Simulation summary

According to r²SCAN, Rh<sub>2</sub>CaSr<sub>2</sub> (Immm) has a worst-axis resistivity scaling figure of merit ρ<sub>0</sub> × λ of 30.4 ×10⁻¹⁶ Ω m².

At the r²SCAN level, HfSc<sub>2</sub>Si<sub>2</sub> (P4/mbm) shows a worst-axis resistivity scaling figure of merit ρ<sub>0</sub> × λ of 16.2 ×10⁻¹⁶ Ω m² and a transport spin polarization P<sub>t</sub> of 11 %.

At the r²SCAN level, Ti4InAlN2 (P-6m2) shows a worst-axis resistivity scaling figure of merit ρ<sub>0</sub> × λ of 19.7 ×10⁻¹⁶ Ω m².

According to r²SCAN, Al<sub>2</sub>AuY<sub>3</sub> (P4/mmm) has a worst-axis resistivity scaling figure of merit ρ<sub>0</sub> × λ of 22.3 ×10⁻¹⁶ Ω m².

According to r²SCAN, SrAg2As2 (P4/nmm) has a worst-axis resistivity scaling figure of merit ρ<sub>0</sub> × λ of 67.4 ×10⁻¹⁶ Ω m².

According to r²SCAN, Ir<sub>6</sub>CoCr (P4/mmm) has a worst-axis resistivity scaling figure of merit ρ<sub>0</sub> × λ of 7.11 ×10⁻¹⁶ Ω m² and a transport spin polarization P<sub>t</sub> of -32 %.

At the r²SCAN level, Ru<sub>6</sub>MoSc<sub>5</sub> (Immm) shows a worst-axis resistivity scaling figure of merit ρ<sub>0</sub> × λ of 13.5 ×10⁻¹⁶ Ω m².

At the r²SCAN level, AlPd<sub>4</sub>Ca<sub>2</sub>Si<sub>3</sub> (P-4m2) shows a worst-axis resistivity scaling figure of merit ρ<sub>0</sub> × λ of 18.6 ×10⁻¹⁶ Ω m².

At the r²SCAN level, TaV2Mo2 (R-3m) shows a worst-axis resistivity scaling figure of merit ρ<sub>0</sub> × λ of 9.74 ×10⁻¹⁶ Ω m².

According to r²SCAN, TaTiB<sub>4</sub> (I-4m2) has a worst-axis resistivity scaling figure of merit ρ<sub>0</sub> × λ of 11.9 ×10⁻¹⁶ Ω m².

At the r²SCAN level, Al<sub>3</sub>Zn<sub>8</sub>La<sub>3</sub> (Immm) shows a worst-axis resistivity scaling figure of merit ρ<sub>0</sub> × λ of 25.1 ×10⁻¹⁶ Ω m².

At the r²SCAN level, CaRu2SiC (Cmcm) shows a worst-axis resistivity scaling figure of merit ρ<sub>0</sub> × λ of 20.7 ×10⁻¹⁶ Ω m².

According to r²SCAN, VRh2 (Pnma) has a worst-axis resistivity scaling figure of merit ρ<sub>0</sub> × λ of 19.0 ×10⁻¹⁶ Ω m².

According to r²SCAN, Ni<sub>8</sub>GeP<sub>2</sub> (Immm) has a worst-axis resistivity scaling figure of merit ρ<sub>0</sub> × λ of 18.1 ×10⁻¹⁶ Ω m².

At the r²SCAN level, Pd<sub>7</sub>V<sub>3</sub> (C2/m) shows a worst-axis resistivity scaling figure of merit ρ<sub>0</sub> × λ of 30.8 ×10⁻¹⁶ Ω m².

According to r²SCAN, Ca3Pd5Al6 (Pmmn) has a worst-axis resistivity scaling figure of merit ρ<sub>0</sub> × λ of 45.0 ×10⁻¹⁶ Ω m².